rhombohedral Rb<sub>4</sub>CrPtF<sub>12</sub> [R-3m] by r2SCAN → net magnetic moment μ 0.11 μB per atom
orthorhombic Ru<sub>2</sub>CoNi [Pmm2] by WC → net magnetic moment μ 0.41 μB per atom
cubic KCrH<sub>3</sub> [Pm-3m] by LDA → net magnetic moment μ 0.79 μB per atom
tetragonal Sr<sub>2</sub>IrPdO<sub>6</sub> [I4/m] by revTPSS → net magnetic moment μ 0.26 μB per atom